{"formula": "amorphous GeS2", "case": "reaction S-S + HF → S-F + H-S of one molecule with one S-S bond, at one 2.05 Å bond picked for a low transition state and as typical, with the attacked S bonded to 1 S and 1 Ge, and the leaving S to 1 S and 1 Ge at an angle of 100° to the bond", "xc": "r2SCAN+rVV10", "remark": "not checked against measurements; a learned potential made the glass", "energy of the unreacted molecule adjacent to the bond vs. the isolated molecule and guest-free glass [eV]": -0.39}